Q: What does DFT (r2SCAN) give for Ir₃Ti deposited on a-Al₂O₃ (remark: a learned potential made the glass)?
A: The workfunction of the detached gate metal is 4.30 eV and the work of separation W_sep without relaxation is 1.94 J/m².

Q: What does DFT (r2SCAN) give for Pt₃Cu deposited on a-HfSiO₄ (remark: a learned potential made the glass)?
A: The workfunction of the detached gate metal is 4.99 eV and the work of separation W_sep without relaxation is 0.968 J/m².

Q: What does DFT (r2SCAN) give for Os₃Ti deposited on a-Al₂O₃ (remark: a learned potential made the glass)?
A: The workfunction of the detached gate metal is 3.97 eV and the work of separation W_sep without relaxation is 2.73 J/m².

Q: What does DFT (r2SCAN) give for BiRu deposited on a-Al₂O₃ (remark: a learned potential made the glass)?
A: The workfunction of the detached gate metal is 4.00 eV and the work of separation W_sep without relaxation is 0.128 J/m².

Task: estimate the DFT (r2SCAN) result for AlTi on amorphous Al2O3 (remark: a learned potential made the glass).
Answer: workfunction of the detached gate metal 3.95 eV and work of separation W_sep without relaxation 1.87 J/m²

Task: estimate the DFT (r2SCAN) result for Pd3Hf on amorphous Al2O3 (remark: a learned potential made the glass).
Answer: workfunction of the detached gate metal 4.25 eV and work of separation W_sep without relaxation 1.52 J/m²

Q: What does DFT (r2SCAN) give for Ir₃Ti deposited on a-HfO₂ (remark: a learned potential made the glass)?
A: The workfunction of the detached gate metal is 4.19 eV and the work of separation W_sep without relaxation is 2.60 J/m².

Q: What does DFT (r2SCAN) give for tungsten deposited on a-ZrO₂ (remark: a learned potential made the glass)?
A: The workfunction of the detached gate metal is 4.29 eV and the work of separation W_sep without relaxation is 3.15 J/m².

Task: estimate the DFT (r2SCAN) result for zirconium deposited on a-HfSiO₄ (remark: a learned potential made the glass).
Answer: workfunction of the detached gate metal 3.30 eV and work of separation W_sep without relaxation 2.71 J/m²

Q: What does DFT (r2SCAN) give for Os3Ta on amorphous Al2O3 (remark: a learned potential made the glass)?
A: The workfunction of the detached gate metal is 4.33 eV and the work of separation W_sep without relaxation is 2.58 J/m².

Q: What does DFT (r2SCAN) give for strontium deposited on a-HfO₂ (remark: a learned potential made the glass)?
A: The workfunction of the detached gate metal is 2.54 eV.

Task: estimate the DFT (r2SCAN) result for Hf on amorphous Al2O3 (remark: a learned potential made the glass).
Answer: workfunction of the detached gate metal 3.46 eV and work of separation W_sep without relaxation 3.57 J/m²